ordered ScAs0.25Sb0.75 (Cmmm), neutral interstitial hydrogen (H_i), supercell of 32 atoms / r2SCAN / largest displacement of a host atom: 0.204 Å
Ba1 In1 O5 Ta1, (110)-cut slab, ca. 11 Å thick, in the ordered crystal's own setting / HISS / theoretical minimum direct energy gap: 5.052 eV